First-principles data

At the sX-LDA level, SnHf2GeO8 (#119) (remark: doubtful: it includes the strain energy of another functional's geometry) shows a ΔE_mix vs. I41/amd HfGeO4 and I41/amd HfSnO4 of 12.49 meV/atom.